Simulation summary

Ni7Au (Fm-3m) by r2SCAN => total magnetic moment per atom 0.7 μ_B/atom
ZrTaC2 (R-3m) by r2SCAN => resistivity ρ at 300 K 18 μΩ-cm
ordered Sn0.5Ge0.5PbSe4 (P2/m) by r²SCAN+rVV10 => N(E) within ~0.4 eV of E_F 0.390 states/eV per atom, highest phonon frequency at q = 0 for the cell used in the calculation 225.5 cm⁻¹
ZrTiNSe (R3m) by PBEsol => orientationally averaged ρλ figure of merit 11.73 10⁻¹⁶ Ω m², basal-plane ρλ 11.81 10⁻¹⁶ Ω m², ρ × λ parallel to the c axis 11.58 10⁻¹⁶ Ω m², ν_VRH 0.244, aggregate compressional wave velocity V_P 6.787 km/s, v_t (polycrystal) 3.949 km/s
AgAuGe2Se2S4 (Cm) by rVV10 (remark: doubtful: the cell and its end members may not have kept one structure) => energy of mixing ΔE_mix (reference states: AgGeSeS2 and AuGeSeS2, both in space group C2/m) -7.414 meV/atom
InPbSb (P3m1) by r²SCAN-L => average volume per atom 32 Å^3/atom
Zn3CoN (P4/mmm), -2% uniaxial strain along [001] by SCAN+rVV10 => N(E) within ~0.2 eV of E_F 0.249 states/eV per atom, electron spin polarization in an energy window around E_F -6.91 %, highest spin moment of any atom 0.798 μB, energy relative to the unstrained structure 4.198 meV/atom, uniaxial tensile stress (negative in compression) -5.509 GPa
TaTiW6 (P4/mmm) by WC => calculated E_g 0.0 eV
Ru3Mo3Al2 (R32) by PET-OMAD-S (machine-learned potential) (remark: without LO-TO splitting) => ω_max(Γ) 350 cm⁻¹
ZrTa2C (C2/m) by HSE12s => average volume per atom 16 Å^3/atom
β-V2N by PET-OMat-S (machine-learned potential) (remark: without LO-TO splitting) => ω_max(Γ) 680 cm⁻¹
Cs2LuAgBr6 (Fm-3m) by r2SCAN => electron effective mass m* 0.29 m_e